Calculated properties

compound & symmetry & method & shear modulus μ [GPa] & Young's modulus [GPa] & transverse contraction ratio & mass density [g/cm^3] & B [GPa] & elastic anisotropy index Aᵁ \\
\hline
CaAlGeF & P4/nmm, No. 129 & r²SCAN & 35.4 & 89.6 & 0.27 & 3.67 & 62.3 & 0.73 \\
magnesium zinc selenide MgZn$_4$Se$_5$ & P3m1, No. 156 & r²SCAN & 25.7 & 67.7 & 0.32 & 4.82 & 61.1 & 0.27 \\